1. the reaction RuCp2(g) + Al(CH3)3(g) + 1.265 H2(g) → RuAl(s) + 37/17 CpH(g) + 36/17 CH4(g): r2SCAN+rVV10//rev-vdW-DF2 (remark: this method missed its lab check, putting depositions too far uphill) electronic energy change of the reaction, ΔE -2.22 eV, reaction free energy at 200 °C with each gas at 1 bar -2.60 eV, reaction free energy at 300 °C with each gas at 1 bar -2.72 eV, reaction free energy at 400 °C with each gas at 1 bar -2.82 eV
2. NaTl-type LiZn: TASK (remark: not checked against measurements) combined area of the spin-up and spin-down Fermi surfaces 35.9 Å⁻², average carrier speed at the Fermi level 12.0 ×10⁵ m/s, electronic density of states at the Fermi energy, N(EF) 0.274 states/(eV atom)